Task: estimate the r²SCAN result for a sheet of stannic selenide.
Answer: ionization energy 6.4 eV

Task: estimate the LAK result for a sheet of CdZnF4 (+2.4% uniaxial strain along the shortest lattice vector).
Answer: ionization energy 9.1 eV

Q: What does MS2 give for a sheet of HfSnS4?
A: The ionization energy is 6.9 eV.

Q: What does HSE give for a sheet of WMoS4 (-0.5% in-plane biaxial strain)?
A: The ionization energy is 6.2 eV.